Simulation summary

Q: What does r²SCAN+D3(BJ) give for Li2Ag4Se3 (space group P-3m1) (remark: doubtful)?
A: The DOS near E_F (about ±0.2 eV) is 0.090 states/eV per atom.

Task: estimate the r2SCAN result for hexagonal RhHfGe (space group P-62m, no. 189) ((0001)-plane biaxial strain: +0.75%).
Answer: DOS near E_F (about ±0.2 eV) 0.616 states/eV per atom, strain energy 1.133 meV/atom and average in-plane stress (tensile positive) 1.618 GPa

Q: What does PBE give for WSe3 (space group P4/nmm) (remark: doubtful)?
A: The DOS near E_F (about ±0.2 eV) is 0.307 states/eV per atom.

Task: estimate the rSCAN result for rock salt ZrN.
Answer: DOS near E_F (about ±0.2 eV) 0.324 states/eV per atom and average Fermi velocity 10.46 10⁵ m/s

Task: estimate the LDA result for SiSI2 (space group C2/m) (on the lattice of SiSeI2).
Answer: DOS near E_F (about ±0.2 eV) 0.437 states/eV per atom

Q: What does vdW-DF-C09 give for CsCl-type InRh?
A: The DOS near E_F (about ±0.2 eV) is 0.566 states/eV per atom.

Q: What does PBEsol give for rhombohedral AgZrTeSe (space group R3m, no. 160) (under 8 GPa)?
A: The DOS near E_F (about ±0.2 eV) is 0.568 states/eV per atom and the average Fermi velocity is 4.481 10⁵ m/s.

Q: What does PBEsol give for monoclinic Hg2Pb3Te5 (space group C2/m, no. 12)?
A: The DOS near E_F (about ±0.2 eV) is 0.313 states/eV per atom.

Task: estimate the AM05 result for tetragonal RuTaN (space group P4/nmm, no. 129).
Answer: DOS near E_F (about ±0.2 eV) 0.720 states/eV per atom

Task: estimate the PBE result for monoclinic AgAuPt2 (space group P2/m, no. 10).
Answer: DOS near E_F (about ±0.2 eV) 0.521 states/eV per atom

Q: What does LDA give for trigonal WTaN2 (space group P3m1, no. 156) ((0001)-plane biaxial strain: +3%)?
A: The DOS near E_F (about ±0.2 eV) is 0.649 states/eV per atom and the average Fermi velocity is 3.163 10⁵ m/s.

Task: estimate the LDA result for FePtNi (space group P3m1) (+2% biaxial strain in the (0001) plane, other dimensions held).
Answer: DOS near E_F (about ±0.2 eV) 0.958 states/eV per atom, average Fermi velocity 3.685 10⁵ m/s, spin polarization near the Fermi level -56.87 % and largest local magnetic moment (spin contribution) 2.746 Bohr magnetons

Q: What does WC give for a sheet of NbHfSe4 (remark: doubtful)?
A: The DOS near E_F (about ±0.2 eV) is 0.434 states/eV per atom.

Task: estimate the LDA result for monoclinic NiPdPt2Si4 (space group Pm, no. 6) (under 15 GPa).
Answer: DOS near E_F (about ±0.2 eV) 0.268 states/eV per atom

Task: estimate the PBE+D3(BJ) result for Cd2In (space group I4/mmm).
Answer: DOS near E_F (about ±0.2 eV) 0.356 states/eV per atom and average Fermi velocity 12.24 10⁵ m/s

Task: estimate the LDA+U result for tetragonal InCuO2 (space group P4mm, no. 99).
Answer: DOS near E_F (about ±0.2 eV) 0.256 states/eV per atom and average Fermi velocity 6.086 10⁵ m/s

Q: What does PBE give for tetragonal NbTiO4 (space group I-4m2, no. 119) ((001)-plane biaxial strain: -0.8%)?
A: The DOS near E_F (about ±0.2 eV) is 0.599 states/eV per atom, the spin polarization near the Fermi level is 74.33 %, the largest local magnetic moment (spin contribution) is 0.459 Bohr magnetons, the strain energy is 1.292 meV/atom and the average in-plane stress (tensile positive) is -1.881 GPa.

Task: estimate the PBE+D3(BJ) result for hexagonal WNbS2Se2 (space group P-6m2, no. 187) ((0001)-plane biaxial strain: +3%).
Answer: DOS near E_F (about ±0.2 eV) 0.454 states/eV per atom, strain energy 23.22 meV/atom and average in-plane stress (tensile positive) 6.426 GPa

Task: estimate the PBE result for Hf5CB4 (space group R-3m).
Answer: DOS near E_F (about ±0.2 eV) 0.476 states/eV per atom

Task: estimate the LDA+SOC result for trigonal Ge2SbGaTe5 (space group P3m1, no. 156) ((0001)-plane biaxial strain: -1.5%).
Answer: DOS near E_F (about ±0.2 eV) 0.363 states/eV per atom

Q: What does r²SCAN+rVV10 give for trigonal ReMoS3Se (space group P3m1, no. 156)?
A: The DOS near E_F (about ±0.2 eV) is 0.367 states/eV per atom, the spin polarization near the Fermi level is 60.95 % and the largest local magnetic moment (spin contribution) is 0.744 Bohr magnetons.

Task: estimate the PBE result for rhombohedral Nb3Hf2N5 (space group R-3m, no. 166) (under 20 GPa).
Answer: DOS near E_F (about ±0.2 eV) 0.373 states/eV per atom

Q: What does rVV10 give for hexagonal NbCrS4 (space group P-6m2, no. 187) (+2.4% equibiaxial strain in (0001), other strain components zero) (remark: doubtful)?
A: The DOS near E_F (about ±0.2 eV) is 0.622 states/eV per atom, the strain energy is 14.57 meV/atom and the average in-plane stress (tensile positive) is 4.968 GPa.

Q: What does PW91 give for tetragonal ZnNiLa2Sb4 (space group P-4m2, no. 115) ((110)-plane biaxial strain: -2.4%)?
A: The DOS near E_F (about ±0.2 eV) is 0.321 states/eV per atom.

Q: What does r²SCAN+D3(BJ) give for NaCl-type CuI (remark: doubtful)?
A: The DOS near E_F (about ±0.2 eV) is 0.138 states/eV per atom.

Q: What does BLYP give for hexagonal ordered PdPtGe0.5Si0.5 (space group P-6m2, no. 187) (using the Pd2Ni2GeSi cell parameters)?
A: The DOS near E_F (about ±0.2 eV) is 0.449 states/eV per atom.

Task: estimate the r2SCAN result for RuB2 (space group Pmmn) (+1% uniaxial strain along [001]).
Answer: DOS near E_F (about ±0.2 eV) 0.195 states/eV per atom, strain energy 1.862 meV/atom and applied uniaxial stress (σ > 0 for tension) 6.469 GPa

Task: estimate the PBEsol result for hexagonal PtCo4Ge (space group P-6m2, no. 187).
Answer: DOS near E_F (about ±0.2 eV) 1.178 states/eV per atom, spin polarization near the Fermi level -53.10 % and largest local magnetic moment (spin contribution) 1.632 Bohr magnetons

Task: estimate the r2SCAN result for α-MnS (space group Fm-3m, no. 225) (remark: not the ground state).
Answer: DOS near E_F (about ±0.2 eV) 0.125 states/eV per atom, spin polarization near the Fermi level 27.83 % and largest local magnetic moment (spin contribution) 4.401 Bohr magnetons
Measurements on it find an ordered moment of 5 μB (α, for Mn, low temperature, neutron diffraction).

Q: What does PBE give for rhombohedral MoZrSiN (space group R3m, no. 160)?
A: The DOS near E_F (about ±0.2 eV) is 0.714 states/eV per atom and the average Fermi velocity is 3.170 10⁵ m/s.

Task: estimate the PBE+rVV10L result for cubic InPdK (space group F-43m, no. 216).
Answer: DOS near E_F (about ±0.2 eV) 0.534 states/eV per atom

Task: estimate the r2SCAN result for tetragonal Au5Cu3 (space group I4/mmm, no. 139) (-2.4% strain applied along the [110] axis).
Answer: DOS near E_F (about ±0.2 eV) 0.276 states/eV per atom, strain energy 2.099 meV/atom and applied uniaxial stress (σ > 0 for tension) -1.540 GPa